First-principles data

At the scalar-relativistic ωB97M-V level, a single gas-phase pair of neutral Sb and Ta atoms (lowest electronic state found, relative to the separate atoms) (remark: not checked against measurements) shows an interatomic potential energy U(r) at r = 0.4 Å of 8181.1 eV, an interatomic potential energy U(r) at r = 0.45 Å of 5637.4 eV, an interatomic potential energy U(r) at r = 0.5 Å of 4006.9 eV, an interatomic potential energy U(r) at r = 0.6 Å of 2179.2 eV, an interatomic potential energy U(r) at r = 0.7 Å of 1246.8 eV and an interatomic potential energy U(r) at r = 0.8 Å of 733.9 eV.
At the HSE06 on r2SCAN geometries level, a Zn atom (neighbours O at 1.96, 2.04, 2.06, 2.11 and 2.11 Å; nearest metal In at 2.98 Å; 4.32 Å from the defect) at an O vacancy holding two H (charge +1; as two H on metals; the missing O was bonded to 2 In and 2 Zn; nearest metals Zn at 2.1 Å, In at 2.3 Å, In at 2.5 Å, In at 3.0 Å and Zn at 3.3 Å) in amorphous In-Zn oxide (In:Zn = 2:1) (remark: a learned potential made the glass; the structure isn't a minimum in HSE06; the isotropic part lacks core polarization; this form is never the stable one in HSE06) shows an isotropic ⁶⁷Zn hyperfine coupling constant of -2.0 MHz, a principal ⁶⁷Zn hyperfine coupling constant of smallest magnitude of -1.7 MHz, an intermediate-magnitude principal value of the ⁶⁷Zn hyperfine tensor of -2.0 MHz and a ⁶⁷Zn hyperfine tensor eigenvalue of greatest magnitude of -2.2 MHz.
According to PBEsol ΔSCF on r2SCAN+rVV10 geometries, a surface W atom (bonded to 10 W, and to Mo and Cl of the adsorbate; level with the adsorbate-free surface's top heavy atom; one of 2 alike) beside the adsorbed product of the step MoOCl4 → MoOCl3* + Cl* on bare W(110) slab (coverage 0.88 per nm²) (remark: its lab check passed, but had no case like this; not fully relaxed in its magnetic state; the product may have lower forms) has an EB(W 4f7/2) (EF = 0, calibrated to one experimental line) of 31.10 eV and a ΔBE(W 4f7/2) vs. the substrate peak of -0.29 eV.
According to PBEsol on r2SCAN geometries, Ag diffusing by the vacancy mechanism in cubic TiN (Fm-3m) (on N's site, paired with a vacancy of N) (remark: the same calculation in r2SCAN missed its lab check) has an activation energy of diffusion at a fixed vacancy concentration of 3.51 eV.
According to PBE0-D3(BJ), the gas-phase reaction SnMe3(NC4H8) → SnMe3 + NC4H8 (NC4H8: pyrrolidino) (remark: not checked against measurements) has a bond-breaking enthalpy at 298 K of 245.6 kJ/mol and a ΔS_rxn at 298 K and 1 bar of 178 J/(mol K).
At the r2SCAN + transition-state theory level, V_O defect in amorphous In-Ga-Zn oxide, In/Ga/Zn = 1/1/2 (162-atom sample no. 1) (remark: a learned potential made the glass; not checked against measurements; corrected for the glass's own relaxation) shows a log10 D (cm²/s) at 100 °C, q = +2 of -19.2, a log10 D (cm²/s) at 200 °C, q = +2 of -15.7, a log10 D (cm²/s) at 300 °C, q = +2 of -13.4 and a log10 D (cm²/s) at 400 °C, q = +2 of -11.9.
At the hybrid DFT (HSE06) level, the F_{O}-Mg_{In} associate in bixbyite In2O3 (Ia-3) (charge +1, spin 1/2, on the In site with 6 O at a mean 2.18 Å, about C1 symmetry, nucleus: Mg with 5 O at 2.07 to 2.22 Å and 1 F at 2.14 Å, part of the defect, 2.22 Å from the atom with the most spin) (remark: the isotropic part lacks core polarization) shows a smallest-magnitude principal value of the ²⁵Mg hyperfine tensor of 1.31 MHz, an intermediate-magnitude principal value of the ²⁵Mg hyperfine tensor of 1.96 MHz and a ²⁵Mg principal hyperfine coupling constant of largest magnitude of 1.97 MHz.
According to DFT (r2SCAN), a Ga atom (bonded to 4 O; 3.01 Å from the defect) at interstitial H (charge -1; as a hydroxyl; nearest metals Zn at 2.2 Å, Ga at 2.5 Å, Ga at 2.7 Å, In at 2.8 Å and Ga at 3.0 Å) in amorphous InGaZnO_x (In/Ga/Zn molar ratio 1/3/2) (remark: not checked against measurements; a learned potential made the glass; it may ionize in a larger cell; metals trap two of the electrons, and in HSE06 such forms are almost never as stable as charge +1; includes a lasting rearrangement of the glass; without the cell's charged background, about 0.2 eV higher per unit of positive charge; with the core hole its sign may differ) has a Ga 1s binding energy shift without final-state effects, relative to the Ga average in the defect-free film of -0.24 eV and an initial-state Ga 1s core-level binding energy shift relative to the same atom in the defect-free structure of -0.38 eV.
At the CCSD(T)//ωB97X-D3(BJ) level, the gas-phase dissociative ionization e⁻ + InH2(tBu) → InH2 + tBu⁺ + 2 e⁻ (remark: not checked against measurements) shows a thermodynamic threshold (T = 0 K) of 9.10 eV.
At the HSE06 on r2SCAN geometries level, an O atom (neighbours Zn at 1.95 Å (which has 4 O), Zn at 1.98 Å (4 O), Zn at 2.02 Å (4 O), Zn at 2.03 Å (4 O); 2.31 Å from the defect) at interstitial H (charge 0; as H on metal; nearest metals Zn at 1.7 Å, Zn at 1.7 Å, Zn at 2.4 Å, Zn at 2.7 Å and Zn at 2.8 Å) in In-Zn-O in the amorphous phase (In:Zn at. ratio 1:5) (remark: a learned potential made the glass; this form is never the stable one in HSE06) shows a Fermi contact coupling A_iso of ¹⁷O of -44.0 MHz, a ¹⁷O hyperfine coupling Axx (smallest-magnitude principal value) of -13.0 MHz, a ¹⁷O hyperfine coupling Ayy (intermediate-magnitude principal value) of -13.0 MHz and a ¹⁷O hyperfine principal value (largest in magnitude) of -106 MHz.
At the RPBE//rev-vdW-DF2 level, the reaction CCH2CH2CCCHCHC* → CCH2CH2C* + CCHCHC* on Ir(111) precovered with 5.8 O per nm² (1.03 nm² cell) (remark: the layer rearranges into a higher form than its reference, and a lower one may exist; the barrier may be too high, as the path starts above the reactants' lowest state) shows a barrier height from the adsorbed reactant to the transition state of 1.53 eV.
According to RPBE//rev-vdW-DF2, MoF2* dissociation to MoF* + F* over the hexagonal MoSi2(10-11) surface with Si termination (remark: this method puts whole depositions too far uphill) has a reaction energy at infinite separation of the adsorbed species of -0.66 eV.
According to binary-encounter-Bethe (BEB) theory on Hartree-Fock orbitals with an ωB97M-V threshold, gaseous IrCp(C4H6) (name: (butadiene)(cyclopentadienyl)iridium) (remark: not checked against measurements; Hartree-Fock's electronic state may differ from DFT's) has a total electron-impact ionization cross section at 50 eV of 25.2 Å², a total electron-impact ionization cross section at 70 eV of 26.5 Å², a total electron-impact ionization cross section at 100 eV of 25.8 Å², a total electron-impact ionization cross section at 200 eV of 20.4 Å², a total electron-impact ionization cross section at 500 eV of 12.0 Å² and a total electron-impact ionization cross section at 1000 eV of 7.29 Å².
According to ωB97X-D3(BJ), the gas-phase reaction Al(CH3)3 + Si(OH)(OSiH3)3 → Al(OSi(OSiH3)3)(CH3)2 + CH4 (second reactant: a molecular model of a lone silanol; surface modeled: silica) (remark: the new group bends back onto the metal, which a surface may not allow) has an interatomic distance R(Al-O) of the newly created bond in the first product of 1.73 angstrom, an Al-O Mayer BO (bond formed, product 1) of 1.01 and a Hirshfeld partial charge on the Al atom of the first product of 0.56 e.
According to harmonic transition-state theory on rev-vdW-DF2, Ru(C2H5)(CO)* → Ru(C2H5)* + CO* on Ru(10-15) (remark: this method missed its lab check on barriers) has a decadic logarithm of the forward rate coefficient in s⁻¹ at 200 °C of 11.6, a decadic logarithm of the forward rate coefficient in s⁻¹ at 300 °C of 11.9, a decadic logarithm of the forward rate coefficient in s⁻¹ at 400 °C of 12.1 and a log10 of the reverse rate constant in s⁻¹ at 300 °C, per site at unit coverages of 10.1.
At the B2GP-PLYP-D3(BJ)//ωB97X-D3(BJ) level, the gas-phase dissociative electron attachment e⁻ + RuCpEt(CO) → RuCp(CO) + C2H5⁻ (remark: not checked against measurements) shows a thermodynamic threshold (T = 0 K) of 3.53 eV.
According to DFT (r2SCAN), Te_{O} in monoclinic HfO2 (P21/c) (on the O site with 4 Hf neighbours at a mean 2.20 Å, net spin 0 μB at charge +4 and 1 μB at charge +3) (remark: it has rearranged away from the named sites; one charge is never the lowest (negative U); an unsure charge correction; such energies were too low in their lab check) has a photon energy of vertical emission on electron capture at charge +4, if radiative of 1.13 eV and a Franck-Condon photoionization energy for electron release from charge +3 of 3.98 eV.
At the ωB97X-D3(BJ) level, gaseous MoF5(NH2) (name: amidopentafluoromolybdenum) shows a maximum F-Mo-N angle of 165 deg.
At the B2GP-PLYP-D3(BJ)//ωB97X-D3(BJ) level, the gas-phase ion-pair formation e⁻ + SiMe(NC4H8) → Si(NC4H8)⁺ + CH3⁻ + e⁻ (ligand: pyrrolidino) (remark: not checked against measurements) shows a thermodynamic threshold (T = 0 K) of 9.25 eV.
At the harmonic transition-state theory on rev-vdW-DF2 level, the reaction Mo(HN(CH3)2)(N(CH3)2)(NH)* → Mo(N(CH3)2)(NH)* + HN(CH3)2* on Mo/N-terminated β-Mo2N(001) (remark: this method missed its lab check on barriers; the barrier may be too low, as DFT didn't follow the whole path) shows a decadic logarithm of the forward rate coefficient in s⁻¹ at 200 °C of 5.0, a decadic logarithm of the forward rate coefficient in s⁻¹ at 300 °C of 6.7, a decadic logarithm of the forward rate coefficient in s⁻¹ at 400 °C of 7.9 and a log10 of the reverse rate constant in s⁻¹ at 300 °C, per site at unit coverages of 3.7.
According to ωB97M-V//ωB97X-D3(BJ), the gas-phase dissociation HfCl3(NMe2) → HfCl3 + NMe2 (remark: not checked against measurements) has a bond dissociation energy (BDE) at 0 K of 4.21 eV.
At the r2SCAN+rVV10 level, the band of the Ge-Si stretch of SiH3 bonded to Ge (mixed with the motion of the slab's own bonds; one mode per cell) at the reacting site after the step SiH3Cl(g) → SiH3* + Cl* (at neighbouring atoms of two dimers in one row (bare Ge and bare Ge)) on Si(001)-2×1 with all other surface sites capped by H (2.4 nm² cell) (remark: not checked against measurements; this method's intensities are noisy on Si and Ge, and weak ones by twofold or more; the product may have lower forms) shows an IR intensity per cell from the dynamic dipole normal to the surface of 0.0 km/mol.
At the RPBE on r2SCAN geometries level, Cu diffusing by the vacancy mechanism in hexagonal Ti2AlC (P63/mmc) (on Al's site, paired with a vacancy of Al) (remark: the same calculation in r2SCAN missed its lab check; diffusion in real samples may be far faster) shows an activation energy for diffusion including the vacancy formation energy relative to bulk aluminum of 3.50 eV.
At the r2SCAN+rVV10 level, the reaction Si-C + NH3 → Si-NH2 + H-C of one molecule with one Si-C bond in CH2-bridged OSG (SiCOH) with CH2 at 25% of the bridging sites (modeled as Si32C16O48H32) (mean over 3 typical bonds) (remark: barely checked against measurements; the glass is a bond-switching model; probably about 0.2 eV too low, to judge by coupled cluster on molecules) shows an energy of the activated complex relative to the free gas and the bare glass of 2.24 eV and a reaction barrier measured from the molecule's most stable state beside the bond of 2.64 eV.
At the r2SCAN on HSE06 geometries level, a vacancy of Y in cubic Y2O3 (Ia-3) (charge +1, spin 1, on the Y site with 6 O at a mean 2.28 Å, about C1 symmetry, nucleus: O with 1 O at 1.32 Å and 2 Y at 2.58 to 2.62 Å, 3.84 Å from the atom with the most spin, mean of 2 alike) (remark: the state is in doubt) shows a spin-up minus spin-down electron count in the atom's Voronoi cell of 0.468 electrons.
According to ωB97M-V/SMD//B3LYP-D4, HF attack on Si(OH)3-CH2CH2SiH3 (a cluster representing SiC or SiCO) in water leading to Si–C cleavage (3 further explicit waters, etchant at 1 mol/L, associative path) (remark: this method missed its lab check; the change with temperature is unreliable) has a Gibbs free energy barrier at 80 °C (largest rise from the reactants or any preceding minimum) of 173.7 kJ/mol and a log₁₀(k_TST/s⁻¹) per bond (80 °C, [etchant] = 1 M) of -12.8.
At the r2SCAN ΔSCF on r2SCAN+rVV10 geometries level, a Hf atom (in C12H29HfN3; bonded to 3 N, and to 2 O of the surface) of the adsorbed product of the step O-Hf(NEt2)3* + H → O-Hf(NEt2)2(NEtCHMe)* + H2 (earlier: Hf(NEt2)4 binds at O-H and loses NEt2 as HNEt2) on α-cristobalite SiO2(101) slab with single (Q3) silanols at a coverage of 4.9 nm⁻² (coverage 0.61 per nm²) (remark: not checked against measurements; the product may have lower forms; less sure for a transition metal in a compound) shows a core-level Hf 4f7/2 binding-energy shift (relative to Hf bonded to 4 N in gaseous Hf(NEt2)4) of 0.76 eV, an initial-state part of the Hf 4f7/2 shift (relative to Hf bonded to 4 N in gaseous Hf(NEt2)4) of 1.42 eV and a final-state (screening) part of the Hf 4f7/2 shift (relative to Hf bonded to 4 N in gaseous Hf(NEt2)4) of -0.66 eV.
At the rev-vdW-DF2 level, Mo3Al8 (C2/m) shows a maximum phonon frequency without LO-TO splitting of 421 cm^-1, a ZPE of 0.048 eV per atom and a S_vib at 298 K per mole of formula units of 249.4 J/(mol K).
According to ωB97M-V//ωB97X-D3(BJ), the gas-phase dissociation GeH(OMe)2 → GeH(OMe) + OCH3 (remark: not checked against measurements) has a bond dissociation energy (BDE) at 0 K of 2.03 eV.
According to PBE0-D3(BJ)/SMD//B3LYP-D4, the aqueous scission of the germanium–oxygen bond in GeF3-OGe(OH)3 (a molecular model for GeO2) by HF in the presence of H3O⁺ (3 further explicit waters, etchant at 1 mol/L, its parts already together, associative path) (remark: this method missed its lab check) has a Gibbs free energy barrier at 25 °C (largest rise from the reactants or any preceding minimum) of 36.9 kJ/mol and a lg(k/s⁻¹) per bond from Eyring theory at 25 °C and c(preassociated etchant) = 1 mol/L of 6.3.
At the harmonic transition-state theory on r2SCAN+rVV10//rev-vdW-DF2 level, dissociation of adsorbed SiH3N(CH3)2 into adsorbed SiH2N(CH3)2 and an adsorbed H atom on Si-terminated MnP-type RhSi(011) (axes b < a < c) (remark: the same calculation in rev-vdW-DF2 missed its lab check on barriers; it probably has a faster way to split) shows a decadic logarithm of the forward rate coefficient in s⁻¹ at 200 °C of 12.6, a decadic logarithm of the forward rate coefficient in s⁻¹ at 300 °C of 12.7, a decadic logarithm of the forward rate coefficient in s⁻¹ at 400 °C of 12.8, a log10 of the reverse rate constant in s⁻¹ at 300 °C, per site at unit coverages of 4.5 and a log10 of the reaction probability per incident gas molecule at 300 °C of 0.0.
According to DFT (r2SCAN), heavily germanium-doped GaN (P63mc, 6.25% of the gallium replaced, 2.7×10²¹ dopant atoms/cm³) (periodic array of neutral dopants, at the undoped r2SCAN lattice) (remark: not checked against measurements) has a change in the Fermi level's height above the CBM on including SOC (rigid bands of the undoped host filled with as many electrons) of -0.001 eV.